Simulation summary

1. orthorhombic PdPtSn4Sr2 [Amm2]: r²SCAN free-carrier plasma energy without interband screening 4.39 eV, lowest principal unscreened plasma frequency 4.07 eV, lowest plasmon energy ħω_pl 12.57 eV, total solar absorptance of an opaque surface 46 %, light transmittance τv of a 10 nm layer 31 %, hyperbolic bandwidth 0.00 eV
2. tetragonal FeHf3Ru4 [P4/mmm]: r²SCAN free-carrier plasma energy without interband screening 4.43 eV, lowest principal unscreened plasma frequency 4.20 eV, lowest plasmon energy ħω_pl 15.32 eV, total solar absorptance of an opaque surface 46 %, light transmittance τv of a 10 nm layer 17 %, hyperbolic bandwidth 0.00 eV
3. Ca3Zn2In9 [Immm]: r²SCAN free-carrier plasma energy without interband screening 4.54 eV, lowest principal unscreened plasma frequency 4.35 eV, lowest plasmon energy ħω_pl 11.41 eV, plasmonic FOM (−Re ε/Im ε) at 633 nm 0.36, total solar absorptance of an opaque surface 30 %, light transmittance τv of a 10 nm layer 15 %
4. monoclinic Ge2Pt4Sr3 [C2/m]: r²SCAN free-carrier plasma energy without interband screening 3.20 eV, lowest principal unscreened plasma frequency 1.43 eV, lowest plasmon energy ħω_pl 12.19 eV, total solar absorptance of an opaque surface 49 %, light transmittance τv of a 10 nm layer 38 %, hyperbolic bandwidth 0.14 eV